MACE-MPA-0 (machine-learned potential) predicts that ScAu4As2 [P42/mnm] has a C11 of 50.53 GPa, a C12 of 60.70 GPa, a C13 of 55.66 GPa, a C33 of 103.8 GPa and a C44 of 0.75 GPa.
PET-OMat-S (machine-learned potential) predicts that trigonal Cs2AgCoCl6 [P-3m1] has a C11 of 19.19 GPa, a C12 of 6.80 GPa, a C13 of 0.57 GPa, a C33 of 33.70 GPa and a C44 of -1.76 GPa.